Simulation summary

| Crystal | System | Theory | Remark | Forward barrier on the proposed reaction coordinate, measured from the adsorbed reactant [eV] |
|---|---|---|---|---|
| reaction Ir(C2H4)2(Cp)* → Ir(cyclo[CCHCHCHCH])(C2H4)2* + H* on Ir(111) | - | RPBE//rev-vdW-DF2 | the barrier may be too low, as DFT didn't follow the whole path; no saddle, as the path falls straight to the products; the reactant is unbound in this method, so this means little | 0.35 |
| reaction Ru(acac)2(CO)* → Ru(acac)(CO)* + acac* on Ru(10-15) | acac: acetylacetonate | r²SCAN+rVV10//rev-vdW-DF2 | the same calculation in rev-vdW-DF2 missed its lab check; the barrier may be far too high, as the path may not begin at the reactant's lowest pose; no saddle, and the path may rise further | 0.29 |